Computed values

At the GGA-PBEsol level, the (11-20) trigonal Co3MoSi5 surface (space group P3m1) (thickness t = 5.7 Å) shows a workfunction of 4.8 eV.
According to HSE, the (110) monoclinic Ti6N5 surface (space group C2/m) (thickness t = 12.8 Å) has a workfunction of 3.2 eV.
At the AM05 level, the (100) monoclinic Al2Ni3Co2 surface (space group C2/m) (thickness t = 3.7 Å) shows a workfunction of 4.1 eV.
At the r²SCAN level, the (101) tetragonal Hf4SiP surface (space group P4/mcc) (thickness t = 10.1 Å) shows a workfunction of 3.3 eV.
At the r²SCAN level, the (100) orthorhombic Ga3Mn2Ti surface (space group Cmmm) (thickness t = 3.8 Å) (remark: doubtful) shows a workfunction of 4.3 eV.
At the r²SCAN level, the (010) surface of Sc2SbBi (space group Pbcm) (10.8 Å film) shows a workfunction of 4.7 eV.
At the r²SCAN level, the (11-20) rhombohedral Ni3Ba surface (space group R-3m) (thickness t = 4.1 Å) shows a workfunction of 3.3 eV.
At the HSE level, a slab model of the (010) surface of Al2Ru3Ti (approximately 13 Å thick, {110} in cubic notation, with silver replacing the outermost aluminum) shows a workfunction of 4.6 eV.
At the mBEEF level, the (0001) surface of Co2Ga2Sn (space group P-3m1) (4.9 Å film) shows a workfunction of 4.9 eV.
According to GGA-PBEsol, a slab model of the (001) surface of ordered Ba0.5Sr0.5 (film thickness ~10 Å) has a workfunction of 2.4 eV.
According to HSE, the (10-10) hexagonal InCuLa surface (space group P-62m) (thickness t = 19.3 Å) has a workfunction of 2.8 eV.
At the MS-B86bl level, the (0001) rhombohedral Bi6AuPd3Sb2 surface (space group R-3) (thickness t = 11.9 Å) shows a workfunction of 4.0 eV.